MgPb4Se5 (R3m) by rev-vdW-DF2 (remark: doubtful: the cell isn't fully relaxed) → mean atomic volume 36.7 Å3/atom